{"compound": "beta-Ge3N4", "space_group": "P63/m, no. 176", "system": "vanadium replacing Ge, 1 out of 12", "method": "DFT-r2SCAN", "net spin moment of the cell [μB]": 1, "largest spin moment on one atom [μB]": 0.957}
{"compound": "Li16TaNbP8O", "space_group": "R3, no. 146", "system": "neutral Li vacancy (site 3 of 8), simulation box of 27 atoms", "method": "WC", "remark": "doubtful", "net spin moment of the cell [μB]": 0.341, "largest spin moment on one atom [μB]": 0.023}
{"compound": "CdZn3S4", "space_group": "P3m1, no. 156", "system": "Bi replacing S (site 4 of 8), 4.17% Bi-doped", "method": "RPBE", "remark": "doubtful: the moment doesn't fit the electron count, so bands are partly filled on this k-mesh", "net spin moment of the cell [μB]": 0.747, "largest spin moment on one atom [μB]": 0.158}
{"compound": "EuCuAs", "space_group": "P63/mmc, no. 194", "system": "neutral As vacancy, simulation box of 24 atoms", "method": "DFT-r2SCAN", "net spin moment of the cell [μB]": 56.85, "largest spin moment on one atom [μB]": 6.519}
{"compound": "CaFCl", "space_group": "P63/mmc", "system": "neutral H interstitial, 24-atom cell", "method": "PBE+D3", "net spin moment of the cell [μB]": 1, "largest spin moment on one atom [μB]": 0.539}
{"compound": "Al5PSbAs3", "space_group": "P1", "system": "neutral As vacancy (site 1 of 3), 30-atom cell", "method": "DFT-HSE06", "remark": "doubtful", "net spin moment of the cell [μB]": 0.000, "largest spin moment on one atom [μB]": 0.000}
{"compound": "fluorite-type BaF2", "system": "Cs replacing Ba, 25% Cs-doped", "method": "DFT-r2SCAN", "net spin moment of the cell [μB]": 1, "largest spin moment on one atom [μB]": 0.109}
{"compound": "Ge2SiN4", "space_group": "Pm, no. 6", "system": "neutral Ge vacancy (site 1 of 4), simulation box of 42 atoms", "method": "DFT-PBEsol", "net spin moment of the cell [μB]": 3.995, "largest spin moment on one atom [μB]": 0.647}
{"compound": "LiSiNO", "space_group": "Pca21", "system": "neutral N vacancy, 32-atom cell", "method": "DFT-PBE", "net spin moment of the cell [μB]": 1, "largest spin moment on one atom [μB]": 0.067}
{"compound": "TiSnS4", "space_group": "P-3m1, no. 164", "system": "Bi replacing S (next to 3 Ti), -1.2% (0001) epitaxial strain, dopant fraction 1/16", "method": "r2SCAN+rVV10", "remark": "doubtful", "net spin moment of the cell [μB]": 0.000, "largest spin moment on one atom [μB]": 0.000}
{"compound": "Na3Ag2F5", "space_group": "Immm, no. 71", "system": "O replacing F (site 1 of 3), 10% O-doped", "method": "AM05", "net spin moment of the cell [μB]": 0.961, "largest spin moment on one atom [μB]": 0.290}
{"compound": "Sb2SeTe2", "system": "neutral Sb vacancy (next to 6 Te) in a sheet, simulation box of 35 atoms", "method": "DFT-PBEsol", "remark": "doubtful", "net spin moment of the cell [μB]": 0.920}